Calculations on WTaS2Te2 (P3m1, No. 156) ((0001)-plane biaxial strain: -3.6%, cell clamped out of plane) with HSE06+D3(BJ) yield a calculated band gap of 0.00 eV.

Calculations on Al5As4Sb (I-4, No. 82) (under uniaxial strain of +0.75% in the [001] direction) with HSE06 hybrid DFT yield a calculated band gap of 1.96 eV.

Calculations on Al2Ni9Si (P4/mmm, No. 123) (external pressure of 4.5 GPa) with DFT-LDA yield a calculated band gap of 0.00 eV.

Calculations on tribromofluoromethane (Pnma, No. 62) (external pressure of 6 GPa) with HSE06+D3 yield a calculated band gap of 4.67 eV.

With GW (G₀W₀@r2SCAN), we obtain for BaLaZnNbO6 (P1) a calculated band gap of 5.18 eV.

With HSE06 hybrid DFT, we obtain for Ca2CN2H2 (P-3m1, No. 164) (at the lattice parameters of Sr2CN2H2) a calculated band gap of 4.08 eV.

Calculations on hexalithium uranate (R-3m, No. 166) with TASK yield a calculated band gap of 2.62 eV.

Calculations on GaIn2B2N5 (R3m, No. 160) with LAK yield a calculated band gap of 1.04 eV.

With HSE06 hybrid DFT, we obtain for C10H14O4Pt (P-1, No. 2) (ε_biax = +0.5% in the (001) plane) a calculated band gap of 3.54 eV.

Calculations on LaY3Ge2Mo2O16 (C2) (+1.5% biaxial strain in the (010) plane) with HSE06 hybrid DFT yield a calculated band gap of 3.69 eV.

With evGW0@r2SCAN, we obtain for C2H6Mg (P2_1/c, No. 14) a calculated band gap of 4.88 eV.

With r2SCAN meta-GGA, we obtain for LiAlTi2O6 (Pmm2) a calculated band gap of 3.40 eV.